Simulation summary

crystal & theory & rms vibrational amplitude of promethium along a single axis at T = 0 K [Å] & rms vibrational amplitude of oxygen along a single axis at T = 0 K [Å] \\
\hline
C-type promethium(III) oxide & DFT (r2SCAN) & 0.031 & 0.056 \\